At the rev-vdW-DF2 level, the band of the O-H stretch of hydrogen-bonded OH bonded to Si (one mode per cell) at the reacting site after the step O-HfCl3* + H2O2 → O-HfCl2(OOH)* + HCl (earlier: HfCl4 binds at O-H and loses Cl as HCl) on hydroxylated α-cristobalite SiO$_{2}$(101) (single silanols, 4.9 OH/nm²) (1.6 nm² per periodic cell) (remark: not checked against measurements; the product may have lower forms) shows an infrared intensity (per cell, field normal to the surface) of 220 km/mol.